Computed values

When the indium tin antimonide InSnSb2 [No. 166] is calculated with PET-OMat-S (machine-learned potential) (remark: without LO-TO splitting), the maximum zone-center phonon frequency (no LO-TO splitting) is 108 cm⁻¹.

When Zn2SnS2Se [P3m1] is calculated with DFT-r2SCAN (remark: without LO-TO splitting), the maximum zone-center phonon frequency (no LO-TO splitting) is 370 cm⁻¹.

When the Sr-Ca-Zn compound SrCa3Zn2 [No. 123] is calculated with PET-OMAD-S (machine-learned potential) (remark: without LO-TO splitting), the maximum zone-center phonon frequency (no LO-TO splitting) is 175 cm⁻¹.

When CsLuS2 [P63/mmc] is calculated with DFT-r2SCAN (remark: without LO-TO splitting), the maximum zone-center phonon frequency (no LO-TO splitting) is 289 cm⁻¹.

When Hg4CdSe2Te3 [No. 44] is calculated with DFT-PBEsol (remark: without LO-TO splitting), the maximum zone-center phonon frequency (no LO-TO splitting) is 171 cm⁻¹.

We ran DFT-r2SCAN on the Mg-Zr-Sc-Pd compound Mg3ZrSc2Pd6 [No. 71] (remark: without LO-TO splitting) and found that its maximum zone-center phonon frequency (no LO-TO splitting) is 273 cm⁻¹.

When the Ni-Ag compound NiAg2 [No. 139] is calculated with DFT-PBEsol (remark: without LO-TO splitting), the maximum zone-center phonon frequency (no LO-TO splitting) is 219 cm⁻¹.

When In2Ga2As3Sb [No. 156] (+1% biaxial strain in the (0001) plane, other dimensions held) is calculated with DFT-r2SCAN (remark: without LO-TO splitting), the maximum zone-center phonon frequency (no LO-TO splitting) is 247 cm⁻¹.

We ran DFT-PBEsol on InBAl3N5 [No. 160] (remark: without LO-TO splitting) and found that its maximum zone-center phonon frequency (no LO-TO splitting) is 1104 cm⁻¹.

We ran rVV10 on the titanium tin tantalum selenide TiSnTaSe6 [No. 156] (remark: without LO-TO splitting) and found that its maximum zone-center phonon frequency (no LO-TO splitting) is 268 cm⁻¹.

When W2TiMoSe8 [Pmm2] is calculated with r²SCAN+rVV10 (remark: without LO-TO splitting), the maximum zone-center phonon frequency (no LO-TO splitting) is 333 cm⁻¹.

When the Ca-Pt-Li compound CaPtLi2 [No. 123] (on the lattice of CaPtAu2) is calculated with DFT-HSE06 (remark: without LO-TO splitting), the maximum zone-center phonon frequency (no LO-TO splitting) is 423 cm⁻¹.

We ran DFT-HSE06 on the sodium palladium oxide Na2Pd3O4 [No. 71] (-1% uniaxial strain along [001]) (remark: without LO-TO splitting) and found that its maximum zone-center phonon frequency (no LO-TO splitting) is 614 cm⁻¹.

We ran DFT-PBEsol on the beryllium copper indium selenide BeCuInSe3 [No. 8] (remark: without LO-TO splitting) and found that its maximum zone-center phonon frequency (no LO-TO splitting) is 509 cm⁻¹.

We ran DFT-r2SCAN on the cesium potassium gold antimonide Cs3K2AuSb2 [No. 166] (remark: without LO-TO splitting) and found that its maximum zone-center phonon frequency (no LO-TO splitting) is 160 cm⁻¹.

When the Ta-Mo compound TaMo3 [No. 71] (+4.5% shear strain between [010] and [001]) is calculated with DFT-HSE06 (remark: without LO-TO splitting), the maximum zone-center phonon frequency (no LO-TO splitting) is 278 cm⁻¹.

When the Ta-Nb-Pd-Ni compound TaNbPdNi [No. 99] is calculated with DFT-PBEsol (remark: without LO-TO splitting), the maximum zone-center phonon frequency (no LO-TO splitting) is 226 cm⁻¹.

We ran DFT-PBEsol on PtS [P42/mmc] (remark: without LO-TO splitting) and found that its maximum zone-center phonon frequency (no LO-TO splitting) is 478 cm⁻¹.

We ran PET-OMAD-S (machine-learned potential) on the Mg-Pb compound Mg2Pb3 [No. 166] (+2.4% shear strain between [0001] and [11-20]) (remark: without LO-TO splitting) and found that its maximum zone-center phonon frequency (no LO-TO splitting) is 195 cm⁻¹.

When the calcium tin lead telluride Ca3Sn2PbTe6 [No. 12] (+1% biaxial strain in the (001) plane) is calculated with DFT-PBEsol (remark: without LO-TO splitting), the maximum zone-center phonon frequency (no LO-TO splitting) is 163 cm⁻¹.

When Sc4CSeS2 [No. 10] is calculated with PET-MAD-S 1.6 (machine-learned potential) (remark: without LO-TO splitting), the maximum zone-center phonon frequency (no LO-TO splitting) is 462 cm⁻¹.

When HgBe3S2Se2 [No. 25] (+0.8% biaxial strain in the (001) plane) is calculated with DFT-r2SCAN (remark: without LO-TO splitting), the maximum zone-center phonon frequency (no LO-TO splitting) is 589 cm⁻¹.

When the cesium gold sulfide CsAuS [No. 63] is calculated with DFT-r2SCAN (remark: without LO-TO splitting), the maximum zone-center phonon frequency (no LO-TO splitting) is 326 cm⁻¹.

When the cesium thallium chloride Cs4TlCl5 [No. 79] is calculated with DFT-r2SCAN (remark: without LO-TO splitting), the maximum zone-center phonon frequency (no LO-TO splitting) is 123 cm⁻¹.